Within HSE06+SOC, holes in BaSn3O4 [P-62c] is found to have a thermopower S with 1e+18 carriers/cm³ at room temperature of 562 μV/K, a thermopower S with 1e+19 carriers/cm³ at room temperature of 365 μV/K, a thermopower S with 1e+20 carriers/cm³ at room temperature of 176 μV/K and a thermopower S with 1e+21 carriers/cm³ at room temperature of 46 μV/K.
Bi1 In2 S4 [Imma, orthorhombic] was studied in r²SCAN+SOC (remark: The undoped crystal's own electrons and holes change the coefficient by 10 μV/K or more up to 10²¹ per cm³ at 300 K, up to 10²¹ at 600 K and up to 10²¹ at 900 K, and the second set's often at heavier doping and lower temperature too. Those values, of which some even have their sign reversed, hang on the overlap, and on giving electrons and holes the same relaxation time. r2SCAN can close a real gap. HSE06 gives these bands no gap), where its Seebeck coefficient along c at zero doping and T = 300 K equals 0 μV/K, its Seebeck coefficient along c at zero doping and T = 600 K equals -1 μV/K and its Seebeck coefficient along c at zero doping and T = 900 K equals -2 μV/K.